{"compound": "Ba4Si2Te7S", "space_group": "Pm, No. 6", "method": "PBEsol", "mixing energy relative to Ba2SiS4 and Ba2SiTe4 in the Ama2 structure [meV atom⁻¹]": -18.13}
{"compound": "Ba4Si2Te5S3", "space_group": "P1", "method": "SCAN", "remark": "doubtful: it includes the strain energy of another functional's geometry", "mixing energy relative to Ba2SiS4 and Ba2SiTe4 in the Ama2 structure [meV atom⁻¹]": -18.46}